DFT results

crystal & system & method & remark & defect formation energy, Fermi level at that of the electrode, fcc Al and hcp Hf references [eV] \\
\hline
Al on Hf's site in a stack of monoclinic HfO2(010) between TiN(001) electrodes with 7.5 more O per nm² & 3.4 Å from the electrode's outer plane at interface 1, in the monoclinic HfO2, at a site bonded to 7 O, 9.4×10¹³ per cm² & GGA-PBEsol & one site in one model; the defect moves or rebonds away from this site; includes a wider rearrangement of the stack; not checked against measurements & 2.51 \\